| formula | space group | system | functional | remark | result |
|---|---|---|---|---|---|
| ZrSiO4 | I41/amd | Al on Zr's site | r2SCAN | - | distance between Al and its nearest neighbor O in the +1 charge state 1.88 Å; off-centre displacement of the Al atom at charge +1 0.45 Å; distance between Al and its nearest neighbor O in the 0 charge state 1.92 Å; off-centre displacement of the Al atom at charge 0 0.35 Å |
| monoclinic HfO<sub>2</sub> | No. 14 | interstitial Al | DD-RSH-CAM | this charge state isn't settled | distance between Al and its nearest neighbor O in the +3 charge state 1.76 Å; distance between Al and its nearest neighbor O in the +1 charge state 1.75 Å; distance between Al and its nearest neighbor O in the -1 charge state 1.96 Å |